Calculated properties

| Formula | Symmetry | Case | Method | Remark | Result |
|---|---|---|---|---|---|
| monoclinic zirconium oxide | - | Au dopant on a Zr site (AuZr), charge -2, spin 1/2, about C1 symmetry, nucleus: O with 3 Zr at 2.15 to 2.22 Å and 1 Au at 2.22 Å, 2.22 Å from the atom with the most spin | r²SCAN on HSE06 geometries | in a test radical the isotropic part was over 25% off the all-electron value | Fermi contact hyperfine coupling a_iso of ¹⁷O -75.5 MHz; anisotropic ¹⁷O hyperfine coupling constant b (A∥ = a + 2b) -20.8 MHz |
| H-covered Si(100)-p(2×1) with all dimers doubly occupied (one H per dimer Si) | - | O atom (in C5HCuF6O2; bonded to C and Cu; one of 2 alike) of the adsorbed product of the step Si-H* + Cu(hfac)2 → Si-Cu(hfac)* + Hhfac, coverage 0.85 × 10¹⁴ cm⁻² | r²SCAN ΔSCF on r²SCAN+rVV10 geometries | its lab check passed, but had no case like this; the product may have lower forms; less sure, as electrons probably drifted into a level that the hole pulls down | O 1s binding energy (referenced to the vacuum level of the adsorbate-free surface, calibrated to one measured line) 536.33 eV |
| gaseous GeCl3(NiPr2) | - | name: trichloro(diisopropylamino)germane | r²SCAN-D4//ωB97X-D3(BJ) | not checked against measurements; the ion is at best metastable | IP_ad 7.82 eV |
| tetragonal strontium titanium oxide | - | Os dopant on a Ti site (OsTi), overall spin moment 2 μB when the defect charge is 0, 1 μB when it is -1 | HISS | depends on the cell's size; may include a distortion of the host itself; such values missed their lab check | relaxation energy in charge state 0, from the equilibrium geometry of charge state -1 0.85 eV; Huang–Rhys factor in charge state 0, starting from the geometry of charge state -1 17; effective phonon energy at charge 0, 0/-1 configuration coordinate 38 meV; relaxation energy in charge state -1, from the equilibrium geometry of charge state 0 0.82 eV; Huang–Rhys factor in charge state -1, starting from the geometry of charge state 0 16; effective phonon energy at charge -1, 0/-1 configuration coordinate 39 meV |
| near-interface V_Si at SiO2/4H-SiC(11-20) | - | 5.3 Å inside the 4H-SiC as measured from interface 1, site with 4 bonds to C | HSE | one site in one model; this method missed its lab check | thermodynamic transition level ε(-1/-2) relative to the 4H-SiC valence band maximum 2.40 eV; ε(-1/-2) relative to the conduction band minimum of 4H-SiC, measured downward 0.74 eV; Fermi level above the amorphous SiO2 VBM at which charge states -1 and -2 have equal formation energy 4.79 eV; energy from the -1/-2 transition level up to the amorphous SiO2 CBM 2.69 eV; thermodynamic transition level ε(-2/-3) relative to the 4H-SiC valence band maximum 2.75 eV; ε(-2/-3) relative to the conduction band minimum of 4H-SiC, measured downward 0.38 eV |
| alpha-Al2O3 | R-3c | Rh on Al's site, charge +2, spin 1, about C1 symmetry, nucleus: O with 3 Al at 1.90 to 2.08 Å and 1 Rh at 1.95 Å, 1.95 Å from the atom with the most spin | PBEsol on HSE06 geometries | - | Fermi contact hyperfine coupling a_iso of ¹⁷O -2.21 MHz; anisotropic ¹⁷O hyperfine coupling constant b (A∥ = a + 2b) -5.84 MHz; nuclear quadrupole coupling constant of ¹⁷O -4.33 MHz; Voronoi spin population of the atom 0.064 electrons |
| the reaction CH3CHOH* → CH3CHO* + H* on Pt(111) | - | - | RPBE//rev-vdW-DF2 | the top lies below the separated reactants or products | ETS − EIS, with the adsorbed reactant as initial state 0.49 eV |
| aq. Cl2 oxidation of Ga(OH)2(H2O)-AsH2 (Ga-As bond, GaAs cluster model) | - | reactants plus 3 explicit H2O, etchant conc. 1 M, multistep oxidative route | LC-ωPBE-D3(BJ)/SMD//B3LYP-D4 | this method missed its lab check; the change with temperature is unreliable; rough, as its top isn't a saddle; the metal has fewer neighbors than in many solids, so may react far more easily than its film; the metal may hold too few waters; ωB97M-V's barriers on metals are below measured ones | log10 of the Eyring rate constant per bond (s⁻¹) at 80 °C and 1 M etchant 9.7 |
| hafnium orthosilicate | I41/amd, tetragonal | complex formed by a La dopant on a Hf site and a P dopant on a Si site (LaHf–PSi), charge +1, spin 1/2, about C2v symmetry, nucleus: P with 4 O at 1.53 to 1.54 Å, part of the defect, 5.31 Å from the atom with the most spin | r²SCAN on HSE06 geometries | not a gapped ground state in this method | Voronoi spin population of the atom 0.000 electrons |
| cubic TaN(100), initially unterminated, after 1.3 N/nm² were exchanged for 2 O each | - | cell area 0.77 nm² | r²SCAN+rVV10 | a rebuilt layer, which a real surface needn't reach; r2SCAN+rVV10's magnetism here may be an artefact; the starting surface has a lower form | surface work function 3.89 eV; modification-induced work function change, ΔΦ 0.77 eV |
| substitutional S (on Co sites) at the Σ9 (221)[1-10] symmetric tilt grain boundary of cubic fluorite CoSi2 | - | areal solute density 1/1.27 nm⁻² | GGA-PBEsol | not checked against measurements | lowest segregation energy, referenced to a substitutional site in bulk CoSi2 (negative values favour segregation) 0.07 eV |
| amorphous InGaZnO4 | - | In atom (with a share of the trapped electrons; neighbours O at 2.12, 2.13, 2.21 and 2.27 Å; nearest metal In at 2.83 Å; 1.78 Å from the defect) at an O vacancy with one H 3.5 Å away (charge -1; as H on metal; the missing O was bonded to 3 In and 1 Ga; the metals nearest to the vacant site are In at 1.6 Å, In at 1.8 Å, In at 2.2 Å, Zn at 3.5 Å and Ga at 3.6 Å) | r²SCAN | such values missed their lab check, which had only other elements; a learned potential made the glass; metals trap two of the electrons, and in HSE06 such forms are almost never as stable as charge +1 | ¹¹⁵In quadrupolar coupling constant C_Q -133 MHz; ηQ 0.71 |
| reaction Ir(MeCp)(cod)* → Ir(cyclo[CCH2CH2CHCHCH2CH2CH])(MeCp)* + H* on Ir(111) precovered with 3.7 NH per nm² | - | 1.61 nm² cell, cod: 1,5-cyclooctadiene | harmonic transition-state theory on optB88-vdW//rev-vdW-DF2 | the same calculation in rev-vdW-DF2 missed its lab check on clean surfaces' barriers; the layer has a lower arrangement that the search missed; the search may have missed a lower arrangement of the layer; may be too fast, as any rise to the separated fragments isn't counted | base-10 logarithm of the forward reaction rate constant in s⁻¹ at 200 °C 2.2; base-10 logarithm of the forward reaction rate constant in s⁻¹ at 300 °C 4.0; base-10 logarithm of the forward reaction rate constant in s⁻¹ at 400 °C 5.4 |
| pristine Ru(0001) | - | band of the symmetric W-F stretch of F bonded to W (one mode per cell) at the reacting site after the step WF5* → WF4* + F* (earlier: WF6 dissociates at its bond to F), simulation cell of 1.0 nm² | GGA-PBEsol | the product may have lower forms | mean bond length ⟨r⟩ of the stretching bonds 1.846 Å |
| O2 adsorbed on 4H-SiC(000-1), with one H on each top C atom | - | coverage 1.02 per nm², intact | rev-vdW-DF2//r²SCAN+rVV10 | not checked against measurements; the gap nearly closes, so it's sensitive to the cell and method; at best metastable, as a reacted form is lower in r2SCAN+rVV10 | ΔE_ads (negative means binding) -0.10 eV |
| substitutional Ir replacing one Si atom at a depth of 4.5 Å beneath the Si-terminated hexagonal MoSi2(10-11) surface | - | - | rev-vdW-DF2 | - | height of the iridium atom over the uppermost atoms of the pristine surface -4.52 Å; off-site displacement of Ir 0.05 Å; shortest Ir–Si distance 2.49 Å; shortest Ir–Mo distance 2.67 Å; partial charge on Ir from Bader analysis -1.17 e; largest atomic displacement in the host lattice 0.16 Å |